Crystal  Symmetry  Theory  Remark  Formation energy per atom [eV/atom]
BiTeO  #139  GGA-PBEsol  -  -0.69
YSc₃C₂Te₂  #156  SCAN+rVV10  doubtful: it includes the strain energy of another functional's geometry  -1.02